Calculated properties

| crystal | system | theory | remark | C_Q (e²qQ/h) of ¹¹⁵In [MHz] |
|---|---|---|---|---|
| reduced-density amorphous InGaZnO4 (ρ = 5.53 g cm⁻³) | In atom (bonded to 5 O and 1 H; to 5 O without the defect; 2.04 Å from the defect) at interstitial H (charge -1; as H on metal; nearest metals In at 1.9 Å, In at 2.0 Å, In at 3.6 Å, In at 3.7 Å and In at 3.7 Å) | HSE06 on r2SCAN geometries | such values missed their lab check, which had only other elements; a learned potential made the glass; usually not the lowest form at this charge | -216 |